K₂PtAs₂ (#63) was studied in HSE06, where its computed bandgap equals 1.64 eV.